First-principles data

[r²SCAN] InAl7N8 (Cm), Au on Al's site, an ordered alloy, on the 4b site with 4 N neighbours at a mean 1.90 Å: Au–N nearest-neighbour bond length for charge +2 = 2.04 Å, off-center displacement of Au (charge state +2) = 0.06 Å, Au–N nearest-neighbour bond length for charge -1 = 2.17 Å, off-center displacement of Au (charge state -1) = 0.17 Å, Au–N nearest-neighbour bond length for charge -2 = 2.23 Å, off-center displacement of Au (charge state -2) = 0.30 Å
[DD-RSH-CAM] α-trisilicon tetranitride (P31c, trigonal), Au substituting for Si, 6c site, 4-fold coordinated by nitrogen, average site–N distance 1.74 Å: Au–N nearest-neighbour bond length for charge -2 = 2.03 Å, off-center displacement of Au (charge state -2) = 0.34 Å, Au–N nearest-neighbour bond length for charge -3 = 2.04 Å, off-center displacement of Au (charge state -3) = 0.82 Å